DFT results

- zinc metastannate (space group #161), biaxial ε∥ = +1%, (0001) plane: LDA (remark: doubtful) orientationally averaged electronic relative permittivity εr,∞ 5.357, polarization-averaged long-wavelength refractive index 2.315
- strontium zirconium ruthenium oxide Sr3ZrRuO7 (space group #107): r2SCAN a-axis lattice constant 4.041 angstrom, lattice constant c 20.68 angstrom, mass per unit volume 5.576 g/cm³, avg. NN distance rNN 2.148 angstrom, shortest Sr–X distance (X in the first shell) 2.404 angstrom, longest Sr bond length in the first coordination shell 2.928 angstrom
- wurtzite ZnS (space group P63mc), +2.4% uniaxial strain along [11-20]: PET-OMAD-S (machine-learned potential) lowest optical phonon frequency at Γ (imaginary shown as negative) 70.53 cm⁻¹
- KH2PO3Te (space group #8): r2SCAN CBM effective mass 0.74 mₑ
- ZnCuO2 (space group P4mm): rev-vdW-DF2 mass per unit volume 5.524 g/cm³, avg. NN distance rNN 1.969 angstrom, a-axis lattice constant 3.869 angstrom, lattice constant c 3.231 angstrom, average distance from the Cu site to its 4 nearest neighbors 1.953 angstrom
- silicon clathrate VIII, uniaxially strained by +2.4% along [001]: SevenNet-l3i5 (machine-learned potential) E_strain 3.758 meV atom⁻¹, uniaxial stress (+ tensile, − compressive) 2.243 GPa
- ordered InSe0.5S0.5 (space group #156): PBE+D3(BJ) a-axis lattice constant 3.947 angstrom, lattice constant c 16.27 angstrom, mass per unit volume 5.153 g/cm³, avg. NN distance rNN 2.592 angstrom
- ordered W0.5Mo0.5O3 (space group #6), biaxial ε∥ = +1.2%, (001) plane: rev-vdW-DF2 E_strain 3.135 meV atom⁻¹, average in-plane stress (tensile positive) 3.367 GPa
- hafnium zirconium tantalum nitride HfZr2TaN4 (space group #156), biaxial ε∥ = -1%, (0001) plane: PBE εzz (z normal to the (0001) plane) 0.568 %
- NaCuCl2 (space group P4/mmm): PW91 calculated bandgap energy 0.26 eV
- In2GeSiO7 (space group #8), biaxial ε∥ = +1%, (001) plane: PBEsol a-axis lattice constant 6.647 angstrom, unit-cell parameter b 8.834 angstrom, lattice constant c 4.804 angstrom, mass per unit volume 5.336 g/cm³, avg. NN distance rNN 1.763 angstrom, shortest Si–X distance (X in the first shell) 1.615 angstrom
- titanium platinum nickel silicide Ti2PtNiSi4 (space group #6), biaxial ε∥ = +0.5%, (010) plane: PBE mean atomic volume 14.6 Å^3/atom
- HfSi3O8 (space group #42): SevenNet-l3i5 (machine-learned potential) mean atomic volume 20.7 Å^3/atom
- intermetallic RuPt (space group #187): r2SCAN a-axis lattice constant 2.760 angstrom, lattice constant c 4.391 angstrom, mass per unit volume 16.98 g/cm³, avg. NN distance rNN 2.712 angstrom, shortest Pt–X distance (X in the first shell) 2.712 angstrom, longest Pt bond length in the first coordination shell 2.760 angstrom
- MoSSe, sheet: PBE (remark: doubtful) electron affinity 3.54 eV
- intermetallic Tb2Pt3Ni4In16 (space group #65): PBE a-axis lattice constant 12.14 angstrom, unit-cell parameter b 20.09 angstrom, lattice constant c 4.395 angstrom